DFT results

[rev-vdW-DF2//r2SCAN+rVV10] bare m-HfO2(-111) surface, reaction Hf* + 4 iPrOH(g) → Hf vacancy holding 4 H + Hf(OiPr)4(g) at a top Hf atom (originally bonded to 6 O), in-plane supercell area: 1.31 nm2 (remark: r2SCAN+rVV10 missed its lab check on which materials etch; the last uptake includes an O atom's return to its site): net reaction energy per atom removed = -0.77 eV
[rev-vdW-DF2//r2SCAN+rVV10] NiCl2 bulk (space group R-3m), etch reaction NiCl2(s) + CH4(g) → NiCl(CH3)(g) + HCl(g) (remark: only r2SCAN+rVV10 has a lab check's verdict): net reaction energy per atom removed = 3.87 eV
[rev-vdW-DF2//r2SCAN+rVV10] bulk ZrF4 (space group C2/c), etch reaction ZrF4(s) + 3 HCl(g) → ZrFCl3(g) + 3 HF(g) (remark: only r2SCAN+rVV10 has a lab check's verdict): net reaction energy per atom removed = 2.57 eV
[rev-vdW-DF2//r2SCAN+rVV10] ScF3 bulk (space group Pm-3m), etch reaction ScF3(s) + 3 HCl(g) → ScCl3(g) + 3 HF(g) (remark: only r2SCAN+rVV10 has a lab check's verdict): net reaction energy per atom removed = 3.79 eV
[rev-vdW-DF2//r2SCAN+rVV10] Al2O3 bulk (space group R-3c), etch reaction 1/2 Al2O3(s) + 3 CH3COOH(g) → Al(CH3COO)3(g) + 1.5 H2O(g) (remark: only r2SCAN+rVV10 has a lab check's verdict): net reaction energy per atom removed = 0.43 eV
[r2SCAN+rVV10] bulk CaF2 (space group Fm-3m), etch reaction CaF2(s) + NH3(g) → CaF2(NH3)(g): net reaction energy per atom removed = 3.65 eV
[r2SCAN+rVV10] amorphous form of AlOF, reaction Al* + 3 F* + TMEDA(g) → Al vacancy + AlF3(TMEDA)(g) (TMEDA = tetramethylethylenediamine) at a top Al atom (originally bonded to 4 F and 2 O), on a reconstructed surface, cell area 1.39 nm² (remark: not checked against measurements; one site of one small amorphous model): net reaction energy per atom removed = 3.28 eV
[ωB97M-V//r2SCAN+rVV10] 5-fold site of α-AlF3(01-12), reaction Al* + 3 F* + 3 SiI4(g) → Al vacancy + AlI3(g) + 3 SiFI3(g) at a top Al atom (originally bonded to 5 F), in-plane supercell area: 1.92 nm2 (remark: r2SCAN+rVV10 missed its lab check on which materials etch): net reaction energy per atom removed = 4.71 eV
[ωB97M-V//r2SCAN+rVV10] ZnF2(110) with one added ZnF2 unit, reaction Zn* + 2 F* + HCl(g) → ZnFCl(g) + HF(g) at the added Zn atom (originally bonded to 5 F), 1.65 nm² cell (remark: r2SCAN+rVV10 missed its lab check on which materials etch): net reaction energy per atom removed = 1.72 eV
[HSE06-D3(BJ)//r2SCAN+rVV10] LaF3(0001) slab, reaction La* + 3 F* + 3 CH3COOH(g) → La vacancy + La(CH3COO)3(g) + 3 HF(g) at a top La atom (originally bonded to 9 F), in-plane supercell area: 1.33 nm2 (remark: r2SCAN+rVV10 missed its lab check on which materials etch): net reaction energy per atom removed = 5.51 eV
[HSE06-D3(BJ)//r2SCAN+rVV10] MgCl2 bulk (space group R-3m), etch reaction MgCl2(s) + 2 H(Me2amd)(g) → Mg(Me2amd)2(g) + 2 HCl(g) (Me2amd = N,N'-dimethylacetamidinate) (remark: only r2SCAN+rVV10 has a lab check's verdict): net reaction energy per atom removed = 3.39 eV
[HSE06-D3(BJ)//r2SCAN+rVV10] InF3 bulk (space group R-3c), etch reaction InF3(s) + 3 H2(g) → InH3(g) + 3 HF(g) (remark: only r2SCAN+rVV10 has a lab check's verdict): net reaction energy per atom removed = 4.12 eV
[RPBE//r2SCAN+rVV10] CuCl2 bulk (space group C2/m), etch reaction CuCl2(s) + 2 CH4(g) → Cu(CH3)2(g) + 2 HCl(g) (remark: only r2SCAN+rVV10 has a lab check's verdict): net reaction energy per atom removed = 3.47 eV
[rev-vdW-DF2//r2SCAN+rVV10] bare β-Ga2O3(010), reaction Ga* + 3 HCl(g) + PMe3(g) → Ga vacancy holding 3 H + GaCl3(PMe3)(g) at a top Ga atom (originally bonded to 3 O), 1.37 nm² cell (remark: not checked against measurements; the surface is metastable, as it has a lower form): net reaction energy per atom removed = -5.21 eV
[HSE06-D3(BJ)//r2SCAN+rVV10] (01-12) GaF3 at the fivefold site, reaction Ga* + 3 F* + 2 H(Me2amd)(g) → Ga vacancy + GaF(Me2amd)2(g) + 2 HF(g) (Me2amd = N,N'-dimethylacetamidinate) at a top Ga atom (originally bonded to 5 F), in-plane supercell area: 2.01 nm2 (remark: r2SCAN+rVV10 missed its lab check on which materials etch): net reaction energy per atom removed = 3.69 eV
[RPBE//r2SCAN+rVV10] fluorinated m-HfO2(-111), F areal density 18.3 × 10¹⁴ cm⁻², reaction Hf* + 4 F* + 2 HCl(g) → Hf vacancy + HfF2Cl2(g) + 2 HF(g) at a top Hf atom (originally bonded to already come out onto the surface, 6.3 Å from its site, and has 6 F), on a reconstructed surface, cell area 1.31 nm² (remark: r2SCAN+rVV10 missed its lab check on which materials etch; the surface has many rebuilt forms, and lower ones may exist; the surface is metastable, as it has a lower form): net reaction energy per atom removed = 1.47 eV
[r2SCAN+rVV10] fluorinated m-ZrO2(-111), F areal density 18.0 × 10¹⁴ cm⁻², reaction Zr* + 4 F* + Sn(acac)2(g) → Zr vacancy + ZrF3(acac)(g) + SnF(acac)(g) at a top Zr atom (originally bonded to already come out onto the surface, 6.4 Å from its site, and has 6 F), on a reconstructed surface, cell area 1.33 nm² (remark: this method missed its lab check on which materials etch; the surface has many rebuilt forms, and lower ones may exist; the surface is metastable, as it has a lower form): net reaction energy per atom removed = 2.07 eV
[r2SCAN+rVV10] MgF2 bulk (space group P42/mnm), etch reaction MgF2(s) + 2 HCl(g) → MgCl2(g) + 2 HF(g): net reaction energy per atom removed = 3.96 eV
[ωB97M-V//r2SCAN+rVV10] YF3(010), reaction Y* + 3 F* + SiI4(g) → Y vacancy + YF2I(g) + SiFI3(g) at a top Y atom (originally bonded to 8 F), 1.66 nm² cell (remark: r2SCAN+rVV10 missed its lab check on which materials etch): net reaction energy per atom removed = 6.09 eV
[RPBE//r2SCAN+rVV10] ZnO bulk (space group P63mc), etch reaction ZnO(s) + 2 HCl(g) + 2 pyridine(g) → ZnCl2(py)2(g) + H2O(g) (py = pyridine) (remark: only r2SCAN+rVV10 has a lab check's verdict): net reaction energy per atom removed = -2.04 eV
[r2SCAN+rVV10] F-covered bixbyite In2O3(111) with 3.4 F atoms per nm², reaction In* + 3 F* + 2 Hacac(g) → In vacancy + InF(acac)2(g) + 2 HF(g) at a top In atom (originally bonded to 3 O and 3 F), in-plane supercell area: 1.78 nm2 (remark: this method missed its lab check on which materials etch): net reaction energy per atom removed = 5.30 eV
[rev-vdW-DF2//r2SCAN+rVV10] SnF4 bulk (space group I4/mmm), etch reaction SnF4(s) + pyridine(g) → SnF4(py)(g) (py = pyridine) (remark: only r2SCAN+rVV10 has a lab check's verdict): net reaction energy per atom removed = 0.18 eV
[ωB97M-V//r2SCAN+rVV10] amorphous form of HfF4, reaction Hf* + 4 F* + 3 HCl(g) → Hf vacancy + HfFCl3(g) + 3 HF(g) at a top Hf atom (originally bonded to 6 F), in-plane supercell area: 1.39 nm2 (remark: r2SCAN+rVV10 missed its lab check on which materials etch; one site of one small amorphous model): net reaction energy per atom removed = 3.61 eV
[r2SCAN+rVV10] anatase TiO2(101) covered with 10.3 F per nm², reaction Ti* + 4 F* + 4 HCl(g) → Ti vacancy + TiCl4(g) + 4 HF(g) at a top Ti atom (originally bonded to 4 O and 2 F), in-plane supercell area: 1.16 nm2 (remark: this method missed its lab check on which materials etch): net reaction energy per atom removed = 4.48 eV
[RPBE//r2SCAN+rVV10] β-ZrF4(-111), reaction Zr* + 4 F* + 4 CH4(g) → Zr vacancy + Zr(CH3)4(g) + 4 HF(g) at a top Zr atom (originally bonded to 6 F), 1.80 nm² cell (remark: r2SCAN+rVV10 missed its lab check on which materials etch): net reaction energy per atom removed = 10.30 eV